wurtzite AlN [P63mc], Y on Al's site next to Zr on Al's site, charge 0, spin 1/2, about Cs symmetry, nucleus: Al with 4 N at 1.82 to 1.91 Å, 3.29 Å from the atom with the most spin, mean of 2 alike; r2SCAN on HSE06 geometries (remark: the isotropic part lacks core polarization); isotropic hyperfine parameter a for ²⁷Al: 5.07 MHz; b(²⁷Al) = (A_∥ − A_iso)/2: 0.98 MHz
corundum (aluminium oxide), oxygen-site carbon complexed with oxygen-site carbon, charge +1, spin 1/2, about C1 symmetry, nucleus: Al with 5 O at 1.86 to 1.97 Å and 1 C at 2.04 Å, 2.78 Å from the atom with the most spin; DD-PBE0 on HSE06 geometries (remark: the isotropic part lacks core polarization); isotropic hyperfine parameter a for ²⁷Al: 109 MHz; b(²⁷Al) = (A_∥ − A_iso)/2: 7.63 MHz